First-principles data

crystal, space group, case, theory, remark, electron affinity [eV], measured
ordered PbCdS1.5Te0.5 (010), "Cm, #8", 6.1 Å thick, HSE06, -, 3.25, -
InGaSSe2, R3m, "sheet, 1 layer", vdW-DF2, doubtful, 5.23, -
tetragonal BiOCl, P4/nmm, "sheet, 1 layer", rev-vdW-DF2, -, 4.88, -
MgCd2S3 (100), "Cmc21, #36", 18.4 Å thick, r2SCAN+D3(BJ), -, 4.01, -
Hg3ZnTe4, I-42m, "(100) surface, 12.8 Å film", r²SCAN, -, 4.11, -
Ba2HgO2Br2 (010), "C2/m, #12", 8.5 Å thick, r²SCAN, -, 1.72, -
MgCN2, R-3m, "(11-20) surface, 4.9 Å film", PBEsol, -, 1.95, -
Al3B2P4As (010), "Cm, #8", 5.3 Å thick, r²SCAN, -, 5.25, -
4H-gallium(II) selenide, -, "sheet, layer count 2", rev-vdW-DF2, -, 4.32, GaSe (phase not stated): electron affinity = 3.35 eV
YFBr2, "P63/mmc, #194", "sheet, layer count 2", rev-vdW-DF2, -, 3.77, -
ordered Zr0.5Ti0.5O2, -, "(110) film, t_film ≈ 7 Å, surface ∥ parent {100}_tet, S replacing the outermost O", MS-B86bl, -, 5.63, -
InSbSe3, -, "neutral Se vacancy (next to 1 In and 2 Sb) in a sheet, 20-atom cell", HSEsol, -, 4.70, -
Tl2PtCl6, Fm-3m, "(111) surface, 5.6 Å film", r²SCAN, -, 4.91, -
CaMnCl4, -, "Al dopant on a Mn site in a sheet, 1-in-6 replacement", PBEsol, -, 3.92, -
ZnMoO4, -, "Cd substituting for Zn in a sheet, 1 in 6", HISS, doubtful, 4.21, -
Ag2CrGaF8, Cmmm, "(010) surface, 7.6 Å film", r²SCAN, -, 4.39, -